DFT results

Ba2H3NO6 (P-62m, #189), uniaxial strain ε = -1% along [0001] by HSE06@PBE => calculated E_gap 4.47 eV
TlInGeCl3I3 (R3m, #160), -1% biaxial strain parallel to (0001) by rev-vdW-DF2 => calculated E_gap 0.00 eV
aluminum nitride, -2% biaxial strain parallel to (0001) by GLLB-SC => calculated E_gap 6.70 eV; vs expt.: unstrained AlN (adamantine, P63mc): band gap = 6.2 eV (300 K)
Cu2O (Pn-3m) by r²SCAN => calculated E_gap 0.82 eV; vs expt.: band gap = 2.1 eV (direct)
Cd3STe2 (I-4m2, #119), -1% biaxial strain parallel to (100) by WC => calculated E_gap 0.37 eV
YAlS3 (R-3c, #167), 2.5 GPa by HSE => calculated E_gap 2.28 eV
L21 VFe2Al, uniaxial strain ε = -1.5% along [001] by LDA => calculated E_gap 0.00 eV
GeBiSbTe4, two-dimensional structure, +0.5% in-plane biaxial strain by HSE06@PBE => calculated E_gap 0.64 eV
selenium (P3121, #152), ε_biax = +2% in the (0001) plane, all other strains zero by HSE => calculated E_gap 1.23 eV; vs expt.: unstrained Se (P3121): band gap = 1.8 eV (298 K)
BaLaSn2O6 (R32, #155) by LAK => calculated E_gap 0.00 eV
SrAl2SnO6 (R32, #155) by r²SCAN => calculated E_gap 1.24 eV
rock-salt YP (Fm-3m) by PBEsol+SOC => calculated E_gap 0.00 eV; vs expt.: band gap = 1.0 eV
B2NAs (P-6m2, #187) by vdW-DF (remark: doubtful: the gap is so narrow that the bands may be crossed or inverted) => calculated E_gap 0.13 eV
LiNbO3-type zinc metastannate by GGA-PBE => calculated E_gap 1.24 eV; vs expt.: band gap = 3.4 eV
ordered Sn0.5Ge0.5S (Pmn21, #31) by r2SCAN+rVV10 => calculated E_gap 1.13 eV
Cu2InAlO4 (P-3m1, #164) by GGA-PBEsol => calculated E_gap 0.54 eV